Simulation summary

Calculations on RuCo (P4/mmm, #123) with DFT-PBE yield a ρ0λ averaged over transport directions of 4.022 10⁻¹⁶ Ω m², an in-plane ρ0 × λ (⊥ c) of 3.981 10⁻¹⁶ Ω m² and a ρλ figure of merit for c-axis transport of 4.106 10⁻¹⁶ Ω m².

Calculations on CuCo (P4/mmm, #123) with optB88-vdW yield a ρ0λ averaged over transport directions of 6.545 10⁻¹⁶ Ω m², an in-plane ρ0 × λ (⊥ c) of 6.055 10⁻¹⁶ Ω m² and a ρλ figure of merit for c-axis transport of 7.811 10⁻¹⁶ Ω m².

With DFT-PBEsol, we obtain for Co5Os (R32) a ρ0λ averaged over transport directions of 7.225 10⁻¹⁶ Ω m², an in-plane ρ0 × λ (⊥ c) of 8.370 10⁻¹⁶ Ω m² and a ρλ figure of merit for c-axis transport of 5.673 10⁻¹⁶ Ω m².